{"formula": "Cl at the Σ5 (210)[001] symmetric tilt grain boundary in bcc W", "case": "substituting for W, 1.11 solute atoms per nm²", "xc": "r2SCAN", "shortest Cl-W distance [Å]": 2.44, "Bader charge of the Cl solute [e]": -0.90, "expansion normal to the boundary, relative to the clean one [Å]": -0.01}